Calculated properties

According to rVV10, NbTaHf(100) surface [I4mm, tetragonal] (film 8.4 angstroms in thickness) has a work function Φ of 3.76 eV.